DFT results

Compound  Method  log10 k_fwd (s⁻¹) at 200 °C  log10 k_fwd (s⁻¹) at 300 °C  log10 k_fwd (s⁻¹) at 400 °C  log10 of the reverse rate constant in s⁻¹ at 300 °C, per site at unit coverages
carbon-depositing step CH2C* → CH2* + C* on the (0001) face of ruthenium  harmonic transition-state theory on RPBE//rev-vdW-DF2  -2.7  0.1  2.1  2.1